- Mn3Co [Cmcm], (100) slab: r2SCAN surface formation energy 2.0 J m⁻²
- Cr5B2 [P4/mbm]: r2SCAN magnetic moment per atom 0.3 μB per atom
- KBiScRuO6 [R3]: HSE06 largest local moment 1.58 μB, spontaneous magnetization 0.00 T, energetic preference for ferromagnetism over the lowest-lying alternative ordering -35 meV per magnetic atom
- ZrSi2S6 [P2/m]: r2SCAN+rVV10 theoretical density 2.39 g/cm^3, energy relative to competing phases 24 meV atom⁻¹, E_coh 4.86 eV atom⁻¹
- Fe3Ni3Sb4 [C2/m]: r2SCAN+rVV10 theoretical density 8.35 g/cm^3, energy relative to competing phases 21 meV atom⁻¹, E_coh 4.22 eV atom⁻¹, DOS at E_F 0.42 per eV per atom
- Ca4PdO6 [R-3c]: HSE06 calculated minimum vertical gap between the valence and conduction bands 3.60 eV
- BaHf2O5 [Fddd]: r2SCAN calculated minimum vertical gap between the valence and conduction bands 4.67 eV
- BaHgGe2O6 [P42/n]: r2SCAN magnetic moment per atom 0.0 μB per atom
- Te2S5 [P2/c]: r2SCAN+rVV10 calculated E_gap 1.3 eV
- Si2S5 [I41/acd]: r2SCAN+rVV10 calculated E_gap 2.7 eV
- LaNbF7 [P21]: HSE06+D3 (remark: the magnetic order is undecided) magnetic moment per atom 0.0 μB per atom
- MnCoP2 [Pmn21], double counting: fixed, bands: r2scan, kelvin: 600: r2SCAN+DMFT at 600 K with a fixed double counting, paramagnetic charge gap of the paramagnetic DMFT solution 0.0 eV, DMFT mass enhancement 1.48, Sommerfeld coefficient γ per formula unit from DMFT 4.8 mJ/(mol K²), long-lived local magnetic moment (DMFT) 0.46 μB, instantaneous local moment from dynamical mean-field theory 1.89 μB
- SrSmCrRuO6 [P21]: r2SCAN G 81 GPa, Young's modulus (Y) 213 GPa
- Ba2PdHfO6 [Fm-3m]: G0W0 with the Bethe-Salpeter equation (from r2SCAN) calculated E_g^opt (G0W0+BSE) 2.29 eV, lowest direct exciton energy (G0W0+BSE) 2.29 eV, lowest singlet exciton binding energy based on G0W0 quasiparticle energies 0.68 eV
- Cu9Ge [C2]: r2SCAN calculated E_gap 0.0 eV
- BaLaNbO5 [P-1]: PET-MAD, harmonic, on a structure that the potential relaxed and DFT didn't frequency of the softest zone-centre optic mode with a machine-learning interatomic potential (negative when imaginary) 68 1/cm, highest zone-centre mode wavenumber from an ML force field neglecting LO/TO splitting 740 1/cm, phonon ω_min over cell-doubling q (ML potential, < 0 if imaginary) 31 1/cm, largest imaginary phonon frequency from a machine-learning potential (given as negative, 0 if none) 0 1/cm, MLIP maximum phonon frequency 764 1/cm, average phonon frequency from a machine-learning interatomic potential 290 1/cm
- CsRuClO6 [C2]: r2SCAN magnetic moment per atom 0.0 μB per atom
- NiP [Cmc21], reaction: uptake_S: the RPA on a reaction (on r2SCAN's orbitals) energy released on reaction with solid S (RPA) 0.50 eV per S atom
- LiAlHO [Cm]: r2SCAN+rVV10 theoretical density 2.32 g/cm^3, energy relative to competing phases 51 meV atom⁻¹, E_coh 4.24 eV atom⁻¹, DOS at E_F 0.07 per eV per atom
- WRe3C2 [P-3m1]: r2SCAN calculated E_gap 0.0 eV
- CdBeSe2 [Pna21], (210) slab: r2SCAN surface formation energy 0.4 J m⁻²
- TaMo2C2 [Pnma]: r2SCAN V/N 12 Å3/atom
- SnGe2 [P-1]: r2SCAN formation enthalpy 0.0 eV atom⁻¹
- CrGeMoO6 [P-421m], double counting: following, kelvin: 600: PBEsol+DMFT at 600 K proportion of states on the magnetic ions at that gap's poorer edge 73 %
- pseudowollastonite-type BaGeO3 [C2/c]: r2SCAN G 30 GPa, Young's modulus (Y) 78 GPa
- Fe2O3 [Cmc21]: HSE06 calculated minimum vertical gap between the valence and conduction bands 4.29 eV, theoretical density 3.34 g/cm^3; vs measured: Fe2O3 (corundum, R-3c): smallest direct gap 2.58 eV (photoelectrochemical spectral response); Fe2O3 (haematite, R-3c): density 5.3 g/cm³ (specific gravity)
- GaSnTaS5 [P3m1]: r2SCAN+rVV10 theoretical density 5.15 g/cm^3, energy relative to competing phases 88 meV atom⁻¹, E_coh 4.57 eV atom⁻¹, DOS at E_F 0.26 per eV per atom
- CaCuO2 [I41/amd]: r2SCAN+U V/N 12 Å3/atom
- MnAlO3(OH) [Pm]: r2SCAN+rVV10 formation enthalpy -2.3 eV atom⁻¹
- Cu3WSe5 [P3]: r2SCAN+rVV10 V/N 20 Å3/atom
- Li2SrCr2Se5 [P-1]: r2SCAN (remark: the magnetic order is undecided) largest local moment 2.95 μB, spontaneous magnetization 0.32 T, energetic preference for ferromagnetism over the lowest-lying alternative ordering 0.0 meV per magnetic atom
- Cu4Bi2O [I4/mmm]: r2SCAN+rVV10 V/N 16 Å3/atom